Calculated properties

Compound, Space group, Theory, V_zz at the Ti nucleus [×10²¹ V/m²], (V_xx − V_yy)/V_zz at the Ti site, abs(C_Q) for Ti [MHz], Highest nuclear quadrupole resonance frequency of titanium [MHz]
Zr2TiNi3PdAs4, Pm, r2SCAN, -1.61, 0.73, 9.61, 1.94